Crystal  Symmetry  Case  Method  Seebeck coefficient α for a doping density of 1e+18/cm³ at 600 K [μV K⁻¹]  Seebeck coefficient α for a doping density of 1e+19/cm³ at 600 K [μV K⁻¹]  Seebeck coefficient α for a doping density of 1e+20/cm³ at 600 K [μV K⁻¹]  Seebeck coefficient α for a doping density of 1e+21/cm³ at 600 K [μV K⁻¹]
BaAs2O6  C2/c  positive charge carriers (holes)  r2SCAN with spin–orbit coupling  732  534  336  141
Au2S  Pn-3m  holes  r2SCAN with spin–orbit coupling  548  353  186  95
sodium telluride (Na2Te)  Fm-3m  positive charge carriers (holes)  HSE06 with spin–orbit coupling  719  521  326  151
La4Ti3O12  R-3  electron carriers  HSE06 with spin–orbit coupling  -818  -620  -422  -229